polar orthorhombic (Pca21) ZrO2 with Be on 3.12% of the cation sites and compensating vacancies on 1.56% of the O sites ((111) film at -2% biaxial strain, one quasi-random Zr31BeO63 cell) was studied in DFT (PBEsol) (remark: not checked against measurements), where its average clamped static dielectric constant equals 24.9, its ε_⊥ (static, normal to the film plane, fixed strain) equals 26.9, its ε_∞ (mean) equals 5.44, its long-axis (a) static dielectric constant, strain-clamped equals 21.4, its b-axis static k value at fixed strain equals 26.5 and its clamped static relative permittivity along the polar axis c equals 26.9.